DFT results

SrLaNbVO6 in Pc by DFT (r2SCAN) -> formation energy -3.2 eV per atom
CsK2Cu2Cl7 in Ccce by r2SCAN+rVV10 -> formation energy -1.6 eV per atom
KZnSb in P63/mmc by DFT (r2SCAN) -> formation energy -0.5 eV per atom
magnesium molybdate in P6422 by DFT (PBE) -> formation energy -2.3 eV per atom [measured: MgMoO4 (C2/m): formation enthalpy -329.9 kcal/mol (298 K)]
ZnFe5O8 in Pmma by r2SCAN+U -> formation energy -1.7 eV per atom
TaTeI3 in C2/m by r2SCAN+D4 -> formation energy -0.4 eV per atom
Ca4PtAu2Cd in P4/mmm by DFT (r2SCAN) -> formation energy -0.7 eV per atom
Sb2Te2O11 in C2/c by DFT (r2SCAN) -> formation energy -1.2 eV per atom
CsLiAs2O6 in P1 by DFT (r2SCAN) -> formation energy -1.7 eV per atom
K2PdBi2 in Cmcm by DFT (PBE) -> formation energy -0.3 eV per atom
LuPaPt2 in Fm-3m by DFT (r2SCAN) -> formation energy -1.0 eV per atom
CuCo2O3 in R-3m by r2SCAN+U -> formation energy -1.0 eV per atom
Cs2RbAlBr6 in I4/m by r2SCAN+rVV10 -> formation energy -1.7 eV per atom
Ag(IO3)2 in P21/c by r2SCAN+rVV10 -> formation energy -0.2 eV per atom
LaPdGe3 in I4mm by DFT (PBE) -> formation energy -0.7 eV per atom
CrWN2 in Amm2 by DFT (r2SCAN) -> formation energy -0.6 eV per atom
LiAgF6 in R-3 by DFT (r2SCAN) -> formation energy -1.4 eV per atom
FePd2Cu2Be5 in P4/mmm by DFT (r2SCAN) -> formation energy -0.3 eV per atom
half-Heusler GdNiBi by DFT (r2SCAN) -> formation energy -0.7 eV per atom
CdPbPo2 in P212121 by r2SCAN+rVV10 -> formation energy -0.3 eV per atom
K2NaBP2 in C2/m by DFT (PBE) -> formation energy -0.4 eV per atom
Hf9Os7Hg2Bi2 in P4mm by r2SCAN+rVV10 -> formation energy -0.5 eV per atom
CrV3O8 in C2/m by r2SCAN+U -> formation energy -2.4 eV per atom
Ta3Co2Si2Te2 in R3m by r2SCAN+rVV10 -> formation energy -0.4 eV per atom
scheelite-type sodium periodate by DFT (r2SCAN) -> formation energy -0.7 eV per atom [measured: formation enthalpy -429.3 kJ/mol, or -0.7416 eV/atom (298.15 K)]
Y4MnFe3O12 in P-1 by DFT (r2SCAN) -> formation energy -2.9 eV per atom
LiMnCr3S6 in C2 by DFT (r2SCAN) -> formation energy -1.1 eV per atom
Ba2HfSnO6 in I4/mmm by DFT (r2SCAN) -> formation energy -3.1 eV per atom
TlLuWO6 in Pc by hybrid DFT (HSE06) -> formation energy -2.1 eV per atom
lithium manganese arsenate in Cmcm by r2SCAN+U -> formation energy -1.9 eV per atom
Ra2LaBiO6 in P-3m1 by r2SCANh -> formation energy -2.3 eV per atom
La2Ni2O5 in Pbam by DFT (r2SCAN) -> formation energy -2.5 eV per atom